Simulation summary

Task: estimate the optB86b-vdW result for Os [P63/mmc] (-1.6% biaxial strain in the (0001) plane).
Answer: product of resistivity and electron mean free path in the ab plane 6.165 10⁻¹⁶ Ω m², product of resistivity and electron mean free path along the c direction 4.249 10⁻¹⁶ Ω m², strain energy 21.77 meV per atom and direction-averaged in-plane stress σ_ip (positive for tension) -16.06 GPa